Simulation summary

formula, symmetry, case, method, remark, result
BH2OC(CH3)(CHC(CH3)(O))* → BH2* + acac* on Ru(10-11), -, acac: acetylacetonate, harmonic transition-state theory on rev-vdW-DF2, this method missed its lab check on barriers, "base-10 logarithm of the forward reaction rate constant in s⁻¹ at 200 °C 4.5; base-10 logarithm of the forward reaction rate constant in s⁻¹ at 300 °C 5.9; base-10 logarithm of the forward reaction rate constant in s⁻¹ at 400 °C 6.9; log10 of the site-normalized backward rate constant in s⁻¹ at unit coverages, 300 °C 2.3; base-10 logarithm of the reactive sticking coefficient at 300 °C 0.0"
gas-phase reaction La(NEtMe)3 + NH3 → La(NH2)(NEtMe)2 + HNEtMe, -, -, transition-state theory on PBE0-D3(BJ), not checked against measurements; the saddle lies below the separated products; the reactants first form a complex; the barrier from the reactants' complex may be much higher, "log10(k′/s⁻¹), with k′ the pseudo-first-order rate constant at 100 Pa co-reactant and 300 °C 6.3; log10(k′/s⁻¹), with k′ the pseudo-first-order rate constant at 100 Pa co-reactant and 400 °C 5.7"
"SiOCH, modeled as methylated amorphous SiO2 with 2.8 Si-CH3 and 1.4 OH per nm²", -, "full inhibitor layer of ethanol (bound by EtOH → C2H5O* + H*, opening a bond of the surface), lateral cell area 1.45 nm², 3.4 molecules per square nanometre", r2SCAN+rVV10, one patch of a glass that a learned potential made; sensitive to the site; the slab may have a lower form; this layer may not form, mean d(O-Si) of the bonds to the surface 1.63 Å; mean Bader (QTAIM) charge of a molecule's largest adsorbed fragment -0.83 e; dipole moment change per cell with respect to the uninhibited surface (positive end outward = positive) 0.28 e Å
low-density amorphous InGaZnO4 (4.75 g/cm³), -, "O atom (bonded to 3 In; 3.41 Å from the defect) at an O vacancy holding one H (charge -1; as H on metal; the missing O was bonded to 2 In and 1 Ga; nearest metals Ga at 1.9 Å, In at 2.0 Å, In at 2.2 Å, Zn at 3.3 Å and Zn at 3.4 Å)", r²SCAN, "such values missed their lab check; a learned potential made the glass; the structure isn't a minimum in HSE06; metals trap two of the electrons, and in HSE06 such forms are almost never as stable as charge +1", nuclear quadrupole coupling constant C_Q of ¹⁷O 5.21 MHz; electric field gradient asymmetry parameter 0.42
NbO2 + Cl channel of gas-phase NbO2Cl dissociation, -, -, r2SCAN-D4//ωB97X-D3(BJ), not checked against measurements, "bond strength (BDE, 0 K) 4.72 eV"
Cu(CH3C(O)CHC(CH2)O)(ads) on Cu(111), -, -, rev-vdW-DF2, -, shortest bond from adsorbate Cu to surface Cu 2.34 Å; smallest bond length between C of the adsorbate and Cu of the surface 2.08 Å; smallest bond length between O of the adsorbate and Cu of the surface 2.12 Å; maximum C–C bond distance in the adsorbate 1.51 Å; d_max(Cu-O) within the adsorbate 2.13 Å; d_max(C-O) within the adsorbate 1.31 Å
Si28B6P4O75 model of BPSG with three B and two P for every 14 Si, -, "one CO2 molecule, most stable site in a single supercell, center 2.8 Å from the nearest unperturbed host atom, shortest guest–host distance d(O–O) = 2.78 Å, static", r2SCAN+rVV10, the glass is a bond-switching model, net molecular charge (Bader) -0.03 e; longest molecular bond length 1.168 Å; maximum displacement d_max of any glass atom 0.29 Å; strain energy E_strain of the host glass 0.08 eV
"Si(100)-(2×1), with one H on each dimer atom", -, "Ir atom (in C10H14IrO4; bonded to 4 O, and to Si of the surface) of the adsorbed product of the step Si-H* + Ir(acac)3 → Si-Ir(acac)2* + Hacac, coverage 0.85 per nm²", HSE06 ΔSCF on r2SCAN+rVV10 geometries, not checked against measurements; the product may have lower forms; less sure for a transition metal in a compound, core-level Ir 4f7/2 binding-energy shift (relative to Ir bonded to 6 O in gaseous Ir(acac)3) -1.20 eV
"Bi-substituted SiGe (F-43m, 0.926% Bi occupancy on the Ge site, 2.2×10²⁰ cm⁻³)", -, "ordered alloy, neutral dopants in a periodic supercell, undoped r2SCAN lattice parameters, without SOC", TASK on r2SCAN geometries, not checked against measurements, number of conduction-band electrons per donor 1
the reaction Al(C2H5)3Br* + ScBr2* → Al(C2H5)2Br* + Sc(C2H5)Br2* on Al/Sc-terminated Al3Sc(111), -, -, rev-vdW-DF2, this method puts whole depositions too far uphill, energy of reaction with all species adsorbed separately -0.75 eV
the gas-phase ligand exchange BCl3 + AlI3 → BCl2I + AlClI2, -, -, ωB97M-V//ωB97X-D3(BJ), not checked against measurements, H(TS) − ΣH(isolated starting reactants) at 298 K for step 1 of 2 on the singlet path -14.2 kJ/mol
aqueous oxidation of the Si-Si bond of Si(OH)-Si under the dimer of a nine-atom cage cut from Si(100) and capped with H (a cluster model of silicon) by HO2⁻, -, "1 M etchant, +3 explicit H2O, multi-step oxidation", PBE0-D3(BJ)/SMD//B3LYP-D4, this method missed its lab check, Gibbs free energy barrier at 25 °C (largest rise from the reactants or any preceding minimum) 39.0 kJ/mol; base-10 logarithm of the per-bond Eyring rate in s⁻¹ at 25 °C and an etchant concentration of 1 mol L⁻¹ 6.0
amorphous In-Zn oxide (In:Zn = 1:3), -, "O atom (neighbours Zn at 2.02 Å (which has 4 O), Zn at 2.03 Å (4 O), Zn at 2.08 Å (4 O), In at 2.17 Å (6 O)), defect-free, quenched sample 4, 1 eV broadening, energy scale calibrated to ZnO's measured peak", r2SCAN with half a core hole, not checked against measurements; a learned potential made the glass, "O K-edge XANES peak height (absolute cross section, peak 1 of 3) 1.48 Mb; O K-edge XAS peak cross-section (peak 2 of 3) 0.81 Mb; peak absorption cross section σ_peak at the oxygen K edge (3rd peak out of 3) 0.48 Mb"
Si2N2O, Cmc21, "Fe on Si's site, charge +1, spin 3/2, about C1 symmetry, nucleus: Si with 1 O at 1.61 Å and 3 N at 1.71 to 1.76 Å, 3.14 Å from the atom with the most spin", r2SCAN on HSE06 geometries, the ground state is unsure, spin-up minus spin-down electron count in the atom's Voronoi cell 0.014 electrons
unsupported slab model of β-Ga2O3(001) built from 2 cation layers of the C2/m crystal, -, "indices based on a 12.2 × 3.0 × 5.8 Å unit cell, bare surfaces", r2SCAN+rVV10, "not checked against measurements; the film left that phase as it relaxed, and what it became depends on the search; the k-mesh can miss a band edge", "average ionization potential of the two surfaces 7.09 eV; depth of the conduction band minimum below the vacuum level, averaged over both faces 5.13 eV; theoretical VBM–CBM gap (counting any surface states) 1.97 eV"
cubic rocksalt (B1) AlN with 33.3% indium substitution on the cation sublattice, -, "zero pressure, one Al32In16N48 SQS", LDA, not checked against measurements, lattice parameter a 4.253 Å